DFT results

Q: What does PET-OMat-S (machine-learned potential) give for CdHgSSe [P3m1]?
A: The E_form is -0.38 eV/atom.

Q: What does DFT-PBE give for Ti3Nb2N5 [R-3m] (at 3 GPa)?
A: The atomic volume is 10.0 Å3/atom.

Q: What does DFT-PBEsol give for SmCo2Ge2 [I4/mmm] (-1.6% biaxial strain in the (001) plane)?
A: The density of states within about 0.2 eV of the Fermi energy is 1.933 states/eV per atom, the electron spin polarization in an energy window around E_F is 74.62 %, the maximum local spin moment is 5.374 μB, the strain energy is 5.450 meV/atom and the average in-plane stress (σ_xx + σ_yy)/2 (tensile > 0) is -3.369 GPa.

Task: estimate the DFT-PBEsol result for TaSiC2 [P3m1].
Answer: density of states within about 0.2 eV of the Fermi energy 0.211 states/eV per atom

Q: What does DFT-PBEsol give for Li [Im-3m] (started as bcc)?
A: The Poisson's ratio (Hill) is 0.360.
In experiments on it, the Poisson's ratio is 0.362.

Task: estimate the DFT-PBE result for ordered RbCl0.75Br0.25 [Pmmm].
Answer: E_form -2.06 eV/atom

Task: estimate the DFT-r2SCAN result for ordered Sn0.1Si0.4Ge0.5 [Imm2].
Answer: maximum first-shell bond length around silicon 2.428 Å

Task: estimate the DFT-PBEsol result for Hf3NbN4 [C2/m] (-1.2% biaxial strain in the (010) plane).
Answer: density of states within about 0.2 eV of the Fermi energy 0.317 states/eV per atom, strain energy 6.398 meV/atom and average in-plane stress (σ_xx + σ_yy)/2 (tensile > 0) -7.332 GPa

Task: estimate the DFT-PBEsol result for Sr2BiTaO6 [Pmm2] (at 4 GPa).
Answer: conduction-band effective mass 1.32 m₀

Task: estimate the DFT-PBE result for HfWTi2O8 [Pm] (+1% biaxial strain in the (001) plane).
Answer: calculated energy band gap 0.00 eV

Task: estimate the MACE-MPA-0 (machine-learned potential) result for TaNb2N3 [P-6m2] (+2% uniaxial strain along [11-20]).
Answer: strain energy 6.876 meV/atom and tension-positive uniaxial stress 10.03 GPa

Task: estimate the DFT (LDA) result for Sr2TiN2I2 [I4/mmm] (at 10 GPa) (remark: doubtful: the gap is so narrow that the bands may be inverted).
Answer: hole eff. mass (directional harmonic avg.) 0.207 m₀

Task: estimate the DFT-PBEsol result for CoFe2O4 [Fd-3m] (at 20 GPa).
Answer: atomic volume 8.7 Å3/atom

Task: estimate the DFT-PBEsol result for CsSr2AsI2 [P-6m2].
Answer: hole eff. mass (directional harmonic avg.) 0.766 m₀, G_VRH 12.85 GPa, Hill-averaged Young's modulus 32.50 GPa, elastic stiffness coefficient c11 37.32 GPa and elastic stiffness coefficient c12 17.41 GPa

Q: What does DFT (LDA) give for MgIn2GeO6 [P-6m2] (at 6 GPa)?
A: The lattice parameter along the a axis is 3.375 Å, the lattice parameter c is 11.30 Å, the volumetric mass density is 6.298 g/cm3, the mean nearest-neighbor separation is 1.920 Å, the shortest O nearest-neighbour distance is 1.755 Å and the maximum first-shell bond length around oxygen is 2.047 Å.

Task: estimate the DFT-PBEsol result for TaZr3Si3Ge [Pmm2].
Answer: E_form -0.54 eV/atom